Within HSE, the (001) Tl6SePo2 surface (#12) (slab thickness = 8.2 Å) is found to have a calculated Eg^dir of 0.958 eV.